First-principles data

1. PbBr2 (Fm-3m): r²SCAN relative energy of the rutile form -13 meV per atom